Ta3Al2C (space group P4132, #213), Mo_Ta, 1/12 substitution by MS-B86bl -> computed gap between filled and empty levels 0.000 eV